LiNi₃H₄ (space group Pm-3m) by DFT (r2SCAN) (remark: the magnetic order is undecided) => net magnetic moment μ 0.02 μB per atom
Fe₇O₁₀ (space group Cm) by r2SCAN+U => calculated density 4.92 g/cm^3, energy above the convex hull of competing phases 88 meV atom⁻¹
TlEuS₂ (space group R-3m) by DFT (r2SCAN) => net magnetic moment μ 0.00 μB per atom
Na₄GeO₄ (space group P-42₁c) by a learned potential, on a structure that the potential relaxed and DFT didn't => MLIP-relaxed volume (no DFT relaxation) 12.74 Å³/atom, energy of formation ΔE_f from a machine-learned interatomic potential at the geometry optimized with that potential rather than DFT -1.935 eV atom⁻¹, ML-potential decomposition energy (negative if stable, structure relaxed by the potential and not by DFT) 44 meV atom⁻¹
AgCaTeF (space group P4/nmm) by vdW-DF-cx => formation enthalpy -1.92 eV atom⁻¹
Li₃AlS₃ (space group C2) by r2SCAN+rVV10 => energy above the convex hull of competing phases 36 meV atom⁻¹
PdTiF₆ (space group R-3) by hybrid DFT (HSE06) => formation enthalpy -2.77 eV atom⁻¹
KInSn2 (space group I-42d) by DFT (r2SCAN) => calculated density 5.01 g/cm^3, energy above the convex hull of competing phases 20 meV atom⁻¹, E_coh per atom 2.68 eV atom⁻¹
ScZnAl (space group P4₁22) by DFT (r2SCAN) => volume 17.2 Å³/atom
orthorhombic GeS (space group Pnma) by DD-RSH-CAM with spin-orbit coupling => calculated bandgap 1.79 eV [experiment: band gap = 1.6 eV]
RbGaO2 (space group C2/c) by DFT (r2SCAN) => calculated density 4.03 g/cm^3, E_coh per atom 4.18 eV atom⁻¹
AgBiTe₂ (space group R-3m) by r2SCAN+rVV10 => relative mass loss Δm/m_0 for the first Te removal step 11.2 %